Calculated properties

formula & symmetry & case & method & remark & substitution energy [eV] \\
\hline
WMoTe4 & P-6m2 & Ta substituting for Mo, 1 in 4 & rev-vdW-DF2 & - & -0.08 \\
Ga$_{2}$InAsSb$_{2}$ & P3m1, #156 & Sn dopant on a Sb site ($\mathrm{Sn_{Sb}}$) (next to 1 Ga and 3 In), 1 in every 8 substituted & LDA & doubtful: it includes the strain energy of another functional's geometry & 0.41 \\
HfZrSe$_{2}$Te$_{2}$ & P-3m1, #164 & Ti dopant on a Hf site ($\mathrm{Ti_{Hf}}$), 1 in every 4 substituted & rev-vdW-DF2 & - & 0.32 \\
lanthanum copper silicide LaCu$_{2}$Si$_{2}$ & I4/mmm, #139 & Ge dopant on a Si site ($\mathrm{Ge_{Si}}$), 1 in every 10 substituted & SevenNet-0 (machine-learned potential) & - & 0.05 \\
rock-salt HfC & Fm-3m & Si substituting for C, 1 in 27 & PBE & - & 3.06 \\
yttrium scandium aluminum nitride YSc$_{3}$AlN$_{5}$ & R3m, #160 & S dopant on a N site ($\mathrm{S_{N}}$) (site 1 of 5), 1 in every 15 substituted & PBE & doubtful & 1.01 \\
GaAlBAs3 & P3m1 & Si substituting for Ga, 1 in 9 & PBE & - & 1.02 \\
GaAlN2 & P3m1 & B substituting for Ga, 1 in 9 & PBE & - & 0.11 \\
W$_{2}$Mo$_{2}$S$_{7}$Se & Cm, #8 & vanadium dopant on a W site (site 2 of 2), 1 in every 4 substituted & PBE+D3(BJ) & - & -0.16 \\
InAlPSb & R3m, #160 & Se dopant on a Sb site ($\mathrm{Se_{Sb}}$), 1 in every 7 substituted & PBE & - & -0.85 \\
niobium vanadium oxide NbVO$_{5}$ & Cm, #8 & Ta dopant on a Nb site ($\mathrm{Ta_{Nb}}$), 1 in every 4 substituted & r2SCAN & doubtful & -0.61 \\
PbSnSeTe & R3m, #160 & I dopant on a Te site ($\mathrm{I_{Te}}$), 1 in every 7 substituted & PET-OMat-S (machine-learned potential) & - & -0.09 \\
indium gallium aluminum nitride InGa$_{2}$Al$_{5}$N$_{8}$ & P-42m, #111 & Cd dopant on an Al site ($\mathrm{Cd_{Al}}$) (site 2 of 2), 1 in every 10 substituted & r2SCAN & doubtful: it includes the strain energy of another functional's geometry & 6.27 \\
Sn$_{2}$S$_{3}$Te & R-3m, #166 & As dopant on a S site ($\mathrm{As_{S}}$), 1 in every 12 substituted & MACE-MPA-0 (machine-learned potential) & - & 1.21 \\
tungsten molybdenum sulfide WMo$_{3}$S$_{8}$ & Imm2, #44 & Fe dopant on a Mo site ($\mathrm{Fe_{Mo}}$) (site 1 of 2), 1 in every 6 substituted & r²SCAN+D3(BJ) & - & 3.28 \\
TiZrNTe$_{2}$ & - & vanadium dopant on a Zr site in a sheet, 1 in every 7 substituted & PBEsol & - & 1.50 \\